Simulation summary

rev-vdW-DF2 run on KSnAs in P63mc finished: formation energy per atom = -0.44 eV/atom
DFT-PBE run on Na3Ca2Ir3O12 in P-62m finished: formation energy per atom = -1.43 eV/atom
DFT-PBE run on orthorhombic NdTeCl in #62 finished: formation energy per atom = -1.84 eV/atom
DFT-r2SCAN run on tetragonal Er2HgSb2 in #129 finished: formation energy per atom = -0.97 eV/atom
DFT-r2SCAN run on orthorhombic GdCoIr2B2 in #65 finished: formation energy per atom = -0.64 eV/atom
DFT-r2SCAN run on Y4NiB2C3 in P4/nmm, no spin finished: formation energy per atom = -0.51 eV/atom
r2SCAN+U run on Li2Co2GeO5 in Cc finished: formation energy per atom = -1.80 eV/atom
r2SCAN+rVV10 run on monoclinic SrSnSe2 in #14 finished: formation energy per atom = -1.42 eV/atom
r2SCAN+rVV10 run on CsRbPd2F6 in P63/mmc finished: formation energy per atom = -2.12 eV/atom
DFT-PBEsol run on IrOsO4 in Pmmm finished: formation energy per atom = -0.94 eV/atom
DFT-r2SCAN run on orthorhombic Sr4PCl5 in #71 finished: formation energy per atom = -2.48 eV/atom
DFT-PBE run on Rb3Lu2Br9 in P-3m1 finished: formation energy per atom = -1.82 eV/atom